Simulation summary

GdScO2 (R-3m), interstitial Be by DFT (r2SCAN) => relaxation volume of one Be interstitial 6.1 Å³, change in total magnetic moment of the cell on adding one Be atom 0.06 μB
YCo(CN)6 (P63/mmc), interstitial Be by DFT (r2SCAN) => relaxation volume of one Be interstitial -5.2 Å³, change in total magnetic moment of the cell on adding one Be atom 0.00 μB
Sr3Mg4Si4 (Immm, no. 71), Be in an interstitial position by DFT (r2SCAN) => relaxation volume of one Be interstitial 23.2 Å³, change in total magnetic moment of the cell on adding one Be atom 0.00 μB
CuGe64 (R-3m), interstitial Be by DFT (r2SCAN) => relaxation volume of one Be interstitial 6.4 Å³, change in total magnetic moment of the cell on adding one Be atom 0.00 μB
Ni5Ge3 (C2/c), interstitial Be by DFT (r2SCAN) (remark: with one Ni atom pushed out of its site) => relaxation volume of one Be interstitial 6.3 Å³
Fe2P-type dipalladium silicide, Be in an interstitial position by DFT (r2SCAN) => relaxation volume of one Be interstitial 9.7 Å³, change in total magnetic moment of the cell on adding one Be atom 0.00 μB
IrZn15 (P-6m2), interstitial Be by DFT (r2SCAN) => relaxation volume of one Be interstitial 48.9 Å³, change in total magnetic moment of the cell on adding one Be atom 0.00 μB
molybdenum dinitride (MoN2) (P-6m2, no. 187), Be in an interstitial position by DFT (r2SCAN) => relaxation volume of one Be interstitial 5.5 Å³, change in total magnetic moment of the cell on adding one Be atom 0.00 μB
Sr2Fe2OSe2F2 (I4/mmm, no. 139), Be in an interstitial position by DFT (r2SCAN) => relaxation volume of one Be interstitial 16.9 Å³, change in total magnetic moment of the cell on adding one Be atom 0.00 μB
Lu2Ru2O7 (Fd-3m), interstitial Be by DFT (r2SCAN) => relaxation volume of one Be interstitial 9.7 Å³, change in total magnetic moment of the cell on adding one Be atom 0.20 μB
wurtzite indium(III) phosphide (P6_3mc, no. 186), Be in an interstitial position by r²SCAN+rVV10 => relaxation volume of one Be interstitial 14.7 Å³, change in total magnetic moment of the cell on adding one Be atom 0.00 μB
Mg6In2N (P4/mmm, no. 123), Be in an interstitial position by DFT (r2SCAN) => relaxation volume of one Be interstitial 28.0 Å³, change in total magnetic moment of the cell on adding one Be atom 0.00 μB